[r²SCAN] rhombohedral Ag2TiTeO6 (R3): 5p-projected electron count per Te site in the occupied bands = 1.2, DOS-weighted average of E − E_VBM over occupied Te 5p states = -6.28 eV, 2p-projected electron count per O site in the occupied bands = 5.0, DOS-weighted average of E − E_VBM over occupied O 2p states = -3.48 eV
[r2SCAN+rVV10] hexagonal BaTa3Se6 (P63/mcm): unscreened free-electron (Drude) plasma energy = 1.95 eV, lowest unscreened intraband plasma energy over electric-field directions = 1.14 eV, lowest bulk plasmon energy = 0.73 eV, width of the transparent region above the plasmon frequency = 0.92 eV, percentage of solar radiation absorbed by an opaque slab = 72 %, visible light transmittance of a 10 nm film = 46 %
[r²SCAN] tetragonal LaNiRhSnP (P4/nmm): CIELAB lightness = 75, colour parameter a* = -1, yellowness (b*) = 7, metric chroma C*_ab = 7
[r2SCAN+rVV10] orthorhombic Ba2MnSbSe5 (Cmc21): 5p-projected electron count per Sb site in the occupied bands = 2.4, 4p-projected electron count per Se site in the occupied bands = 5.0, occupied Se 4p band center relative to the Fermi level = -2.09 eV